Calculated properties

TaZr2Mn [Immm]
functional: TM
formation energy: 0.11 eV per atom